{"compound": "LaFeMnSi2", "space_group": "I-4m2", "method": "DFT-LDA", "remark": "doubtful: it includes the strain energy of another functional's geometry", "formation energy [eV/atom]": -0.5}
{"compound": "Ag4Pd4Ge", "space_group": "I4/mmm", "method": "MACE-MPA-0 (machine-learned potential)", "formation energy [eV/atom]": -0.1}
{"compound": "Mg3CdTe3S", "space_group": "R3m", "method": "vdW-DF3-opt2", "mean atomic volume [Å^3/atom]": 31}
{"compound": "InGa2N3", "space_group": "I-4m2", "system": "-1.5% uniaxial strain along [001]", "method": "DD-RSH-CAM", "remark": "doubtful: the k-mesh, or the interpolation on it, may be too coarse", "calculated Eg [eV]": 1.9}
{"compound": "brownmillerite-type Sr2In2O5", "system": "+2% uniaxial strain along [001], other dimensions held", "method": "DFT (PBEsol)", "lowest optical phonon frequency at Γ (imaginary shown as negative) [1/cm]": 59.40}
{"compound": "C4O6", "space_group": "P2_1/c", "system": "at 2 GPa", "method": "HSE06+D3(BJ)", "remark": "without LO-TO splitting", "maximum zone-center phonon frequency (no LO-TO splitting) [1/cm]": 1961}
{"compound": "Sn3Ge4C", "space_group": "P3m1", "system": "at 1.5 GPa", "method": "HISS", "density of states N(E) averaged over approximately EF ± 0.2 eV [states/eV per atom]": 0.071}
{"compound": "Zr3MnO", "space_group": "Pm-3m", "system": "-2% uniaxial strain along [110]", "method": "HSE06 hybrid DFT", "magnetization M [μB per atom]": 0.6}
{"compound": "La2AsS", "space_group": "P4/mmm", "method": "HSE06 hybrid DFT", "mean atomic volume [Å^3/atom]": 27}
{"compound": "MnFe2Zn4", "space_group": "R-3m", "method": "MACE-MPA-0 (machine-learned potential)", "C44 [GPa]": 35.99, "Poisson's ratio (Voigt–Reuss–Hill average)": 0.369, "polycrystalline longitudinal sound velocity [km s⁻¹]": 4.177, "vt (polycrystal) [km s⁻¹]": 1.905, "Debye temperature from elastic constants [K]": 272.1}
{"compound": "RbKCl2F2", "space_group": "Cmcm", "method": "WC", "remark": "doubtful: it includes the strain energy of another functional's geometry", "mixing energy relative to RbClF and KClF in the I4/mmm structure [meV atom⁻¹]": 4.825}
{"compound": "FrBa2F5", "space_group": "I4/mmm", "method": "MS0", "remark": "doubtful", "harmonic mean of the directional hole effective masses [m_0]": 4.045}
{"compound": "CaMgScWO6", "space_group": "Cm", "method": "HSE12+SOC", "calculated Eg [eV]": 0.0}
{"compound": "CuInCl4", "space_group": "I-4", "method": "DFT-LDA", "mean atomic volume [Å^3/atom]": 23}
{"compound": "Sc2O2S", "space_group": "P-3m1", "method": "DFT (PBEsol)", "calculated Eg^dir [eV]": 2.829}
{"compound": "BiGaAlAs3", "space_group": "C222_1", "method": "DFT (PBEsol)", "formation energy [eV/atom]": -0.1}